Computed values

We ran DFT (r2SCAN) on KAgBr$_{2}$ (10-10) (P-3m1, trigonal) (7.3 Å thick film) and found that its E$_{vac}$ − E$_{CBM}$ is 2.82 eV.
When rutile HfO$_{2}$ (001) (9.6 Å thick film) is calculated with HSE06@PBE, the E$_{vac}$ − E$_{CBM}$ is 1.70 eV. As measured, HfO2 (phase not stated) has an electron affinity of 2.5 eV.
When laurionite-type HPbOBr (100) (7.3 Å thick film) is calculated with DFT (r2SCAN), the E$_{vac}$ − E$_{CBM}$ is 3.43 eV.
We ran DFT-PBE on rock salt MgTe (001) (17.9 Å thick film) and found that its E$_{vac}$ − E$_{CBM}$ is 4.36 eV.
We ran DFT-PBE on ordered Si$_{0.5}$Ge$_{0.25}$Sn$_{0.25}$ (11-20) (R3m, rhombohedral) (film thickness: 4.1 Å, termination: H) and found that its E$_{vac}$ − E$_{CBM}$ is 3.00 eV.
When the (100) surface of Al2GaAs3 (I-4m2) (10.0 Å film) is calculated with TPSS, the E$_{vac}$ − E$_{CBM}$ is 4.45 eV.
When an ultrathin sheet of ScCl$_{3}$ (R-3, rhombohedral) (1-layer) is calculated with r2SCAN+D3(BJ), the E$_{vac}$ − E$_{CBM}$ is 4.19 eV.
We ran DFT-PBEsol on a (11-20)-cut slab of ordered Ga$_{0.5}$Al$_{0.5}$N (≈8 Å thick, Al → Sc substitution at the outermost Al sites) and found that its E$_{vac}$ − E$_{CBM}$ is 2.38 eV.
We ran DFT-PBEsol on an ultrathin sheet of MoS$_{2}$ and found that its E$_{vac}$ − E$_{CBM}$ is 4.33 eV.
When ordered GaP$_{0.4}$As$_{0.6}$ (100) (Imm2, orthorhombic) (3.9 Å thick film) is calculated with PBEsol+D3 (remark: doubtful: the k-points may have missed a band edge, or a crossing of bands), the E$_{vac}$ − E$_{CBM}$ is 3.67 eV.
We ran TPSS on the (101) surface of Hf2N2O (I4/mmm) (11.2 Å film) and found that its E$_{vac}$ − E$_{CBM}$ is 2.52 eV.
We ran rev-vdW-DF2 on a sheet of 1T-PtSe2 (P-3m1) (2 layers) and found that its E$_{vac}$ − E$_{CBM}$ is 4.61 eV.
We ran DFT (r2SCAN) on zinc blende BeS (110) (5.2 Å thick film) and found that its E$_{vac}$ − E$_{CBM}$ is 4.02 eV.
We ran DFT-PBEsol on ZnSiN$_{2}$ (11-20) (R3m, rhombohedral) (7.6 Å thick film) and found that its E$_{vac}$ − E$_{CBM}$ is 4.32 eV.
When a (001)-cut slab of KO$_{4}$Cl (≈7 Å thick, O → Se substitution at the outermost O sites) is calculated with HSE06@PBE, the E$_{vac}$ − E$_{CBM}$ is 4.08 eV.
We ran DFT (LDA) on a (110)-cut slab of SiS$_{2}$ (≈10 Å thick, S → Se substitution at the outermost S sites) and found that its E$_{vac}$ − E$_{CBM}$ is 4.10 eV.
We ran DFT-PBEsol on wurtzite HgSe (10-10) (3.8 Å thick film) and found that its E$_{vac}$ − E$_{CBM}$ is 4.45 eV.
We ran DFT-PBE on Hg$_{2}$ZnTeS$_{2}$ (100) (Imm2, orthorhombic) (4.3 Å thick film) and found that its E$_{vac}$ − E$_{CBM}$ is 3.93 eV.
When ordered Mg$_{0.25}$Zn$_{0.75}$O (010) (Cm, monoclinic) (8.1 Å thick film) is calculated with PBE+D3, the E$_{vac}$ − E$_{CBM}$ is 4.12 eV.
We ran DFT-PBEsol on an ultrathin sheet of ordered Sn$_{0.5}$Ge$_{0.5}$Se$_{0.5}$Te$_{0.5}$ (Pmc2$_{1}$, orthorhombic) (1-layer) (remark: doubtful) and found that its E$_{vac}$ − E$_{CBM}$ is 3.53 eV.
We ran PBEsol+D3(BJ) on ordered Cs$_{0.5}$Na$_{0.5}$Cl (11-20) (R-3m, rhombohedral) (11.1 Å thick film) and found that its E$_{vac}$ − E$_{CBM}$ is 1.48 eV.
We ran HSE06@PBE on CsTlClI (110) (P4mm, tetragonal) (10.3 Å thick film) and found that its E$_{vac}$ − E$_{CBM}$ is 1.90 eV.
When an ultrathin sheet of P-AuBr (3 layers thick) is calculated with PBE+D3(BJ), the E$_{vac}$ − E$_{CBM}$ is 3.69 eV.
We ran DFT-PBEsol on ordered In$_{0.4}$Ga$_{0.6}$As (11-20) (R3m, rhombohedral) (8.2 Å thick film) and found that its E$_{vac}$ − E$_{CBM}$ is 3.97 eV.